First-principles data

crystal & space group & theory & result \\
\hline
Ba3ScSb3 & P21/c & r2SCAN+rVV10 & average volume of barium atoms by Bader partitioning 31.9 Å^3; average volume of scandium atoms by Bader partitioning 13.6 Å^3; average volume of antimony atoms by Bader partitioning 58.4 Å^3 \\
V2ZnAl & P4/mmm & r2SCAN & real part of the dielectric function at 633 nm 11; imaginary part of the dielectric function at 633 nm 27 \\